BaSrCeCrO6 [P1]
functional: r²SCAN+U
magnetization M: 0.00 Bohr magnetons per atom

C12H24B2F8GdNa5O21 [R32]
functional: r²SCAN+rVV10
magnetization M: 0.10 Bohr magnetons per atom

TaMnAl [R-3m]
functional: r2SCAN
magnetization M: 0.00 Bohr magnetons per atom

MnNb2Se6 [C2/m]
functional: r²SCAN+rVV10
magnetization M: 0.00 Bohr magnetons per atom

CsCuPuCl6 [C2]
functional: r²SCAN+rVV10
magnetization M: 0.44 Bohr magnetons per atom

Tl2Fe(SeO3)2 [C2/m]
functional: r²SCAN+U+rVV10
magnetization M: 0.00 Bohr magnetons per atom

MnCo2 [I4/mmm]
functional: r2SCAN
magnetization M: 2.37 Bohr magnetons per atom

Ba5Cu2 [C2/c]
functional: r2SCAN
magnetization M: 0.11 Bohr magnetons per atom

V3O5F [Pm]
functional: r²SCAN+U
magnetization M: 0.44 Bohr magnetons per atom

Hf2CrIr [P4/mmm]
functional: r2SCAN
magnetization M: 0.27 Bohr magnetons per atom

NbVGa2 [P4/mmm]
functional: r2SCAN
magnetization M: 0.00 Bohr magnetons per atom

MnFeIrAl [F-43m]
functional: r2SCAN
magnetization M: 0.00 Bohr magnetons per atom

Ce2OsPt3Si4 [P-4m2]
functional: r2SCAN
magnetization M: 0.00 Bohr magnetons per atom

Ce2Si2O7 [P21/c]
functional: r²SCAN+U
magnetization M: 0.18 Bohr magnetons per atom

VPdPt2 [P4/mmm]
functional: r2SCAN
magnetization M: 0.33 Bohr magnetons per atom

KCuMnCl6 [C2]
functional: r²SCAN+U+rVV10
magnetization M: 0.56 Bohr magnetons per atom

Co2Pt2GeSi [P4mm]
functional: r2SCAN
magnetization M: 0.30 Bohr magnetons per atom

La3Ag2In [P-3m1]
functional: r2SCAN
magnetization M: 0.07 Bohr magnetons per atom

Cu15Ti2V3S20 [P-42m]
functional: r2SCAN
magnetization M: 0.03 Bohr magnetons per atom

Ba5VN5 [C2/m]
functional: r²SCAN+rVV10
magnetization M: 0.00 Bohr magnetons per atom

KZnFeF6 [Imma]
functional: r²SCAN+U
magnetization M: 0.00 Bohr magnetons per atom

AmPt [Cmcm]
functional: r2SCAN
magnetization M: 3.38 Bohr magnetons per atom

Sr11Bi10 [I4/mmm]
functional: r²SCAN+rVV10
magnetization M: 0.04 Bohr magnetons per atom

Al2V4O9 [C2/c]
functional: r²SCAN+U
magnetization M: 0.00 Bohr magnetons per atom